First-principles data

crystal, space group, functional, cell volume per atom [Å³ per atom]
Na2BeSiSe4, "I-42m, #121", r²SCAN, 21